DFT results

Formula & Symmetry & lab value & Functional & Result \\
\hline
Cs2HfCl4F2 & C2/m & - & DFT-HSE06 & computed E_g^dir 5.78 eV; computed band gap with SOC 5.77 eV; computed smallest direct gap including spin–orbit coupling (SOC) 5.77 eV \\
CuI₆Zr & C2, No. 5 & - & r2SCAN+rVV10 & computed E_g^dir 0.39 eV; computed band gap with SOC 0.20 eV \\
Cs₂O₆PdPo & P-3m1, No. 164 & - & DFT-HSE06 & computed E_g^dir 3.36 eV; computed band gap with SOC 3.36 eV; computed smallest direct gap including spin–orbit coupling (SOC) 3.36 eV \\
barium tetragermanate-type BaO₉Si₄ & P321, No. 150 & - & DFT-HSE06 & computed E_g^dir 6.45 eV; computed band gap with SOC 6.45 eV \\
Ba₃Lu₂O₅Se & P4/mmm, No. 123 & - & DFT-HSE06 & computed E_g^dir 3.66 eV; computed band gap with SOC 3.52 eV; computed smallest direct gap including spin–orbit coupling (SOC) 3.52 eV \\
BaCr₂La₂O₇ & I4/mmm, No. 139 & - & DFT-HSE06 & computed E_g^dir 3.73 eV \\
ordered Rb₀.₃₇₅K₀.₆₂₅Br & R-3m, No. 166 & - & r2SCAN+rVV10 & computed E_g^dir 4.95 eV \\
AgMnPaS₄ & Imma, No. 74 & - & DFT-HSE06 & computed E_g^dir 1.85 eV; computed band gap with SOC 1.70 eV \\
C₉H₁₂N₆O₅ & P-1, No. 2 & - & DFT-HSE06 & computed E_g^dir 3.37 eV; computed band gap with SOC 3.33 eV \\
CsF2 & I4/mmm & - & DFT-HSE06 & computed E_g^dir 4.41 eV \\
C₁₆H₂₄Br₂N₄O₂S₂ & P-1, No. 2 & - & DFT-HSE06 & computed E_g^dir 4.27 eV; computed band gap with SOC 4.26 eV \\
cadmium orthoborate & P-1, No. 2 & - & DFT-HSE06 & computed E_g^dir 3.59 eV; computed band gap with SOC 3.35 eV \\
BiCu₂O₂Se₂Y & P4mm, No. 99 & - & DFT-r2SCAN & computed E_g^dir 0.83 eV; computed band gap with SOC 0.56 eV \\
Ag₇ClF₂S₂ & Imm2, No. 44 & - & DFT-HSE06 & computed E_g^dir 2.03 eV; computed band gap with SOC 1.31 eV \\
GeK₂O₆Te & R3, No. 146 & - & DFT-HSE06 & computed E_g^dir 4.96 eV; computed band gap with SOC 4.79 eV; computed smallest direct gap including spin–orbit coupling (SOC) 4.95 eV \\
Ag₂Br₆CsY & R3, No. 146 & - & DFT-HSE06 & computed E_g^dir 3.30 eV; computed band gap with SOC 3.16 eV \\
Br₅CuMgNa₂ & Cmc2₁, No. 36 & - & r2SCAN+rVV10 & computed E_g^dir 2.23 eV \\
3R-LiTiS2 & R-3m & - & DFT-HSE06 & computed E_g^dir 1.81 eV \\
AsPRu & Pmn2₁, No. 31 & AsPRu (phase not stated): optical gap 0.8 eV (298 K, approximate, sintered powder, diffuse reflectance) & DFT-HSE06 & computed E_g^dir 1.52 eV; computed band gap with SOC 0.96 eV \\
K₂PbSe₄Zn₂ & C2/m, No. 12 & - & DFT-HSE06 & computed E_g^dir 2.17 eV; computed band gap with SOC 1.80 eV; computed smallest direct gap including spin–orbit coupling (SOC) 1.96 eV \\
calcium metaniobate & Pbam, No. 55 & - & DFT-HSE06 & computed E_g^dir 4.55 eV; computed band gap with SOC 4.16 eV \\
CsRb2AsF6 & P21/c & - & DFT-HSE06 & computed E_g^dir 5.88 eV; computed band gap with SOC 5.83 eV \\
Cs2SnO2 & P212121 & - & DFT-HSE06 & computed E_g^dir 2.88 eV; computed band gap with SOC 2.83 eV; computed smallest direct gap including spin–orbit coupling (SOC) 2.86 eV \\
CuMgO₆Se₂ & C2/m, No. 12 & - & DFT-HSE06 & computed E_g^dir 3.84 eV \\